1. In-Ga-Zn oxide (amorphous, 3:1:1 metal atomic ratio), O atom (neighbours In at 2.07 Å (which has 5 O), In at 2.18 Å (6 O), In at 2.25 Å (6 O)), defect-free, quenched sample 4, 1 eV broadening, energy scale calibrated to ZnO's measured peak: LAK with a full core hole on r2SCAN geometries (remark: not checked against measurements; a learned potential made the glass) cross section at the 1st of 2 maxima in the O K-edge NEXAFS spectrum 0.79 Mb, cross section at the 2nd of 2 maxima in the O K-edge NEXAFS 0.98 Mb
2. non-crystalline InGaZnO$_4$, O atom (neighbours Ga at 1.85 Å (which has 4 O), Zn at 1.95 Å (5 O), Ga at 2.00 Å (5 O)), defect-free, quenched sample 6, 1 eV broadening, energy scale calibrated to ZnO's measured peak: r2SCAN with half a core hole (remark: not checked against measurements; a learned potential made the glass) cross section at the 1st of 3 maxima in the O K-edge NEXAFS spectrum 0.89 Mb, cross section at the 2nd of 3 maxima in the O K-edge NEXAFS 1.21 Mb, O K-edge XANES peak cross-section (peak 3 of 3) 0.56 Mb
3. a-InZnO (In:Zn = 1:1), O atom (neighbours Zn at 1.90 Å (which has 4 O), Zn at 1.96 Å (4 O), In at 2.18 Å (5 O), In at 2.44 Å (6 O); 1.56 Å from the defect) at an O vacancy (charge +2; the missing O was bonded to 3 In and 2 Zn; nearest metals In at 2.0 Å, In at 2.4 Å, Zn at 2.5 Å, Zn at 2.7 Å and In at 2.7 Å), 1 eV broadening, energy scale calibrated to ZnO's measured peak: LAK with a full core hole on r2SCAN geometries (remark: not checked against measurements; a learned potential made the glass) cross section at the 1st of 2 maxima in the O K-edge NEXAFS spectrum 1.04 Mb, cross section at the 2nd of 2 maxima in the O K-edge NEXAFS 0.74 Mb
4. In-Ga-Zn oxide (amorphous, 1:2:1 metal atomic ratio), O atom (neighbours Ga at 1.84 Å (which has 4 O), In at 2.14 Å (4 O), In at 2.26 Å (5 O)), defect-free, quenched sample 2, 1 eV broadening, energy scale calibrated to ZnO's measured peak: r2SCAN with a full core hole (remark: not checked against measurements; a learned potential made the glass) cross section at the 1st of 2 maxima in the O K-edge NEXAFS spectrum 1.05 Mb, cross section at the 2nd of 2 maxima in the O K-edge NEXAFS 1.03 Mb
5. In-Ga-Zn oxide (amorphous, 4:1:1 metal atomic ratio), O atom (neighbours In at 2.05 Å (which has 5 O), In at 2.11 Å (6 O), Zn at 2.16 Å (5 O), In at 2.19 Å (6 O)), defect-free, quenched sample 3, 1 eV broadening, energy scale calibrated to ZnO's measured peak: r2SCAN with a full core hole (remark: not checked against measurements; a learned potential made the glass) cross section at the 1st of 3 maxima in the O K-edge NEXAFS spectrum 0.89 Mb, cross section at the 2nd of 3 maxima in the O K-edge NEXAFS 0.73 Mb, O K-edge XANES peak cross-section (peak 3 of 3) 0.41 Mb
6. amorphous In-Ga-Zn oxide (In:Ga:Zn = 1:1:4), mean spectrum of 8 random O atoms, defect-free, quenched sample 2, 1 eV broadening, energy scale calibrated to ZnO's measured peak: r2SCAN with a full core hole (remark: not checked against measurements; a learned potential made the glass) maximum cross section σ$_{max}$ of the sole O K-edge absorption peak 1.06 Mb
7. In-Ga-Zn oxide (amorphous, 3:1:2 metal atomic ratio), O atom (neighbours Ga at 1.90 Å (which has 4 O), Zn at 2.03 Å (4 O), Zn at 2.05 Å (4 O), In at 2.32 Å (5 O)), defect-free, quenched sample 3, 1 eV broadening, energy scale calibrated to ZnO's measured peak: LAK with a full core hole on r2SCAN geometries (remark: not checked against measurements; a learned potential made the glass) maximum cross section σ$_{max}$ of the sole O K-edge absorption peak 1.15 Mb
8. amorphous In-Ga-Zn oxide (In:Ga:Zn = 4:2:3), O atom (neighbours Ga at 1.84 Å (which has 4 O), Zn at 1.99 Å (4 O), In at 2.22 Å (6 O), In at 2.61 Å (5 O)), defect-free, quenched sample 2, 1 eV broadening, energy scale calibrated to ZnO's measured peak: LAK with a full core hole on r2SCAN geometries (remark: not checked against measurements; a learned potential made the glass) cross section at the 1st of 2 maxima in the O K-edge NEXAFS spectrum 1.16 Mb, cross section at the 2nd of 2 maxima in the O K-edge NEXAFS 1.13 Mb
9. In-Ga-Zn oxide (amorphous, 5:1:6 metal atomic ratio), O atom (of a hydroxyl; neighbours Zn at 1.94 Å (which has 4 O), Zn at 2.22 Å (5 O), In at 2.26 Å (6 O); H at 0.991 Å; 0.99 Å from the defect) at interstitial H (charge +1; as a hydroxyl; nearest metals Zn at 2.2 Å, Zn at 2.3 Å, Zn at 2.4 Å, In at 2.8 Å and In at 2.9 Å), 1 eV broadening, energy scale calibrated to ZnO's measured peak: LAK with a full core hole on r2SCAN geometries (remark: not checked against measurements; a learned potential made the glass) cross section at the 1st of 2 maxima in the O K-edge NEXAFS spectrum 1.42 Mb, cross section at the 2nd of 2 maxima in the O K-edge NEXAFS 0.43 Mb
10. In-Ga-Zn oxide (amorphous, 5:1:3 metal atomic ratio), O atom (neighbours Zn at 1.98 Å (which has 4 O), In at 2.08 Å (5 O), In at 2.12 Å (5 O)), defect-free, quenched sample 4, 1 eV broadening, energy scale calibrated to ZnO's measured peak: r2SCAN with a full core hole (remark: not checked against measurements; a learned potential made the glass) cross section at the 1st of 4 maxima in the O K-edge NEXAFS spectrum 0.89 Mb, cross section at the 2nd of 4 maxima in the O K-edge NEXAFS 0.82 Mb, O K-edge XANES peak cross-section (peak 3 of 4) 0.66 Mb, O K-edge NEXAFS peak height (absolute cross section, 4th of 4 peaks) 0.41 Mb
11. a-InZnO (In:Zn = 1:3), O atom (neighbours Zn at 1.92 Å (which has 3 O), Zn at 2.05 Å (4 O), Zn at 2.06 Å (4 O), In at 2.18 Å (5 O); 2.78 Å from the defect) at an O vacancy (charge +2; the missing O was bonded to 4 Zn; nearest metals Zn at 2.4 Å, Zn at 2.5 Å, Zn at 2.5 Å, Zn at 2.6 Å and Zn at 2.8 Å), 1 eV broadening, energy scale calibrated to ZnO's measured peak: LAK with a full core hole on r2SCAN geometries (remark: not checked against measurements; a learned potential made the glass) cross section at the 1st of 4 maxima in the O K-edge NEXAFS spectrum 1.02 Mb, cross section at the 2nd of 4 maxima in the O K-edge NEXAFS 0.50 Mb, O K-edge XANES peak cross-section (peak 3 of 4) 0.49 Mb, O K-edge NEXAFS peak height (absolute cross section, 4th of 4 peaks) 0.47 Mb
12. In-Ga-Zn oxide (amorphous, 2:1:2 metal atomic ratio), mean spectrum of 8 random O atoms, defect-free, quenched sample 1, 1 eV broadening, energy scale calibrated to ZnO's measured peak: LAK with a full core hole on r2SCAN geometries (remark: not checked against measurements; a learned potential made the glass) maximum cross section σ$_{max}$ of the sole O K-edge absorption peak 0.93 Mb
13. amorphous In-Ga-Zn oxide (In:Ga:Zn = 1:1:2), O atom (neighbours Zn at 1.94 Å (which has 3 O), Zn at 1.96 Å (4 O), Zn at 2.11 Å (4 O), Zn at 2.26 Å (4 O); 2.72 Å from the defect) at an O vacancy (charge 0; the missing O was bonded to 1 In, 1 Ga and 2 Zn; nearest metals Ga at 1.7 Å, Zn at 1.7 Å, In at 1.8 Å, Zn at 2.3 Å and In at 3.4 Å), 1 eV broadening, energy scale calibrated to ZnO's measured peak: r2SCAN with half a core hole (remark: not checked against measurements; a learned potential made the glass) cross section at the 1st of 3 maxima in the O K-edge NEXAFS spectrum 1.19 Mb, cross section at the 2nd of 3 maxima in the O K-edge NEXAFS 1.05 Mb, O K-edge XANES peak cross-section (peak 3 of 3) 0.58 Mb
14. In-Ga-Zn oxide (amorphous, 1:3:2 metal atomic ratio), O atom (neighbours Zn at 1.89 Å (which has 4 O), Zn at 1.92 Å (4 O), Zn at 2.03 Å (4 O), Ga at 2.07 Å (5 O)), defect-free, quenched sample 4, 1 eV broadening, energy scale calibrated to ZnO's measured peak: r2SCAN with a full core hole (remark: not checked against measurements; a learned potential made the glass) cross section at the 1st of 3 maxima in the O K-edge NEXAFS spectrum 1.05 Mb, cross section at the 2nd of 3 maxima in the O K-edge NEXAFS 0.76 Mb, O K-edge XANES peak cross-section (peak 3 of 3) 0.76 Mb
15. amorphous In2O3, O atom (of a hydroxyl; neighbours In at 2.20 Å (which has 5 O), In at 2.21 Å (5 O), In at 2.62 Å (6 O); H at 0.995 Å; 1.0 Å from the defect) at interstitial H (charge +1; as a hydroxyl; nearest metals In at 2.6 Å, In at 2.7 Å, In at 2.8 Å, In at 2.9 Å and In at 3.1 Å), 1 eV broadening, energy scale calibrated to ZnO's measured peak: r2SCAN with half a core hole (remark: not checked against measurements; a learned potential made the glass) cross section at the 1st of 5 maxima in the O K-edge NEXAFS spectrum 0.72 Mb, cross section at the 2nd of 5 maxima in the O K-edge NEXAFS 0.77 Mb, O K-edge XANES peak cross-section (peak 3 of 5) 1.23 Mb, O K-edge NEXAFS peak height (absolute cross section, 4th of 5 peaks) 1.20 Mb, O K-edge NEXAFS peak height (absolute cross section, 5th of 5 peaks) 0.45 Mb
16. In-Ga-Zn oxide (amorphous, 2:1:1 metal atomic ratio), O atom (neighbours Ga at 1.84 Å (which has 4 O), Zn at 1.92 Å (4 O), In at 2.17 Å (6 O), In at 2.59 Å (5 O); 2.63 Å from the defect) at an O vacancy (charge 0; the missing O was bonded to 2 In and 1 Ga; nearest metals In at 1.6 Å, In at 1.8 Å, In at 2.7 Å, Ga at 2.8 Å and Ga at 3.4 Å), 1 eV broadening, energy scale calibrated to ZnO's measured peak: r2SCAN with a full core hole (remark: not checked against measurements; a learned potential made the glass) cross section at the 1st of 3 maxima in the O K-edge NEXAFS spectrum 0.99 Mb, cross section at the 2nd of 3 maxima in the O K-edge NEXAFS 1.05 Mb, O K-edge XANES peak cross-section (peak 3 of 3) 0.50 Mb
17. amorphous Ga2O3, O atom (neighbours Ga at 1.87 Å (which has 3 O), Ga at 1.87 Å (4 O), Ga at 1.94 Å (5 O); 2.42 Å from the defect) at an O vacancy (charge 0; the missing O was bonded to 3 Ga; nearest metals Ga at 1.3 Å, Ga at 1.7 Å, Ga at 3.0 Å, Ga at 3.2 Å and Ga at 3.3 Å), 1 eV broadening, energy scale calibrated to ZnO's measured peak: r2SCAN with half a core hole (remark: not checked against measurements; a learned potential made the glass; includes a lasting rearrangement of the glass) cross section at the 1st of 4 maxima in the O K-edge NEXAFS spectrum 1.11 Mb, cross section at the 2nd of 4 maxima in the O K-edge NEXAFS 0.96 Mb, O K-edge XANES peak cross-section (peak 3 of 4) 1.03 Mb, O K-edge NEXAFS peak height (absolute cross section, 4th of 4 peaks) 0.64 Mb
18. In-Ga-Zn oxide (amorphous, 2:2:1 metal atomic ratio), O atom (of a hydroxyl; neighbours Ga at 1.91 Å (which has 5 O), Zn at 2.08 Å (5 O); H at 0.971 Å; 0.97 Å from the defect) at interstitial H (charge +1; as a hydroxyl; nearest metals Ga at 2.4 Å, Zn at 2.5 Å, Ga at 2.5 Å, Ga at 2.8 Å and In at 2.9 Å), 1 eV broadening, energy scale calibrated to ZnO's measured peak: LAK with a full core hole on r2SCAN geometries (remark: not checked against measurements; a learned potential made the glass; includes a lasting rearrangement of the glass) cross section at the 1st of 2 maxima in the O K-edge NEXAFS spectrum 1.63 Mb, cross section at the 2nd of 2 maxima in the O K-edge NEXAFS 0.69 Mb